DFT results

* reaction MoHCp(CO)3(g) + 1/4 CH3CH(CH3)OH(g) → Mo(s) + 1/4 CH3C(CH3)O(g) + 13/8 CH2CHCCH(g) + 3/2 CO2(g): r2SCAN+rVV10//rev-vdW-DF2 (remark: this method missed its lab check, putting depositions too far uphill) electronic reaction energy 3.19 eV, reaction free energy with each gas at 1 bar (200 °C) 1.47 eV, reaction free energy with each gas at 1 bar (300 °C) 1.12 eV, reaction free energy with each gas at 1 bar (400 °C) 0.78 eV
* reaction Ru(EtCp)(dmpd)(g) + 2 (CH3)3CNH2(g) → Ru(s) + 10 C2H4(g) + 2 HCN(g), dmpd: 2,4-dimethylpentadienyl: r2SCAN+rVV10//rev-vdW-DF2 (remark: this method missed its lab check, putting depositions too far uphill) electronic reaction energy 11.68 eV, reaction free energy with each gas at 1 bar (200 °C) 3.61 eV, reaction free energy with each gas at 1 bar (300 °C) 2.11 eV, reaction free energy with each gas at 1 bar (400 °C) 0.64 eV
* reaction Rh(acac)(CO)2(g) + 21/2 O3(g) → Rh(s) + 4 CO2(g) + 3 CO(g) + 21/2 O2(g) + 7/2 H2O(g), acac: acetylacetonate: optB88-vdW//rev-vdW-DF2 (remark: this method missed its lab check, putting depositions too far uphill) electronic reaction energy -33.33 eV, reaction free energy with each gas at 1 bar (200 °C) -39.93 eV, reaction free energy with each gas at 1 bar (300 °C) -41.29 eV, reaction free energy with each gas at 1 bar (400 °C) -42.63 eV